Simulation summary

HfSn₂SiO₈ (space group No. 71); r²SCAN; lattice parameter along the a axis 6.156 Å; b 6.532 Å; c 6.636 Å
Ba₂SrAg₃O₆ (space group No. 12); r²SCAN; DOS within ~0.4 eV of EF 0.164 states/eV per atom; G_VRH 50.91 GPa; E_VRH 130.1 GPa; excess enthalpy over a mechanical mixture of P4/mmm SrAgO₂ and P4/mmm BaAgO₂ 6.299 meV atom⁻¹; Poisson's ratio (Hill) 0.278; longitudinal sound velocity vl (polycrystalline) 4.963 km/s